Computed values

formula  space group  theory  average volume per atom [Å³ per atom]
TiCo3Al2  Pmma  PBE  12.2
ZnSnSb2  I-42d  PET-OMat-S (machine-learned potential)  32.8
Cu2GaAlO4  C2/m, No. 12  PBE  10.9
In2GaSe3  P1, No. 1  r2SCAN+D3(BJ)  27.8